Computed values

Calculations on the (0 0 1) facet of TlBeCl3 (C2/m) (10.5 Å thick film) with HSEsol yield a calculated VBM–CBM gap of 5.2 eV.